Mg2ZrIn [P4/mmm] by PBEsol → formation energy per atom 0.0 eV per atom
zirconium ruthenium iodide ZrRuI6 [P31m] by TM (remark: doubtful: it includes the strain energy of another functional's geometry) → formation energy per atom -0.9 eV per atom
Li2Ga2S3Se [R3m] by rVV10 → formation energy per atom -0.6 eV per atom
mercury aluminum lead chloride HgAl2PbCl4 [C2/m] by r2SCAN+SOC (remark: doubtful: it includes the strain energy of another functional's geometry) → formation energy per atom -0.9 eV per atom
LaCo2SiAs [I4mm] by PET-OMat-S (machine-learned potential) → formation energy per atom -0.8 eV per atom
Pb2SnSSe2 [I4mm] by HSE06 → formation energy per atom -0.5 eV per atom
Cu3AgCl4 [I-42m] by MACE-MPA-0 (machine-learned potential) → formation energy per atom -0.5 eV per atom
W-Mn compound W3Mn [Cmmm] by AM05 → formation energy per atom 0.1 eV per atom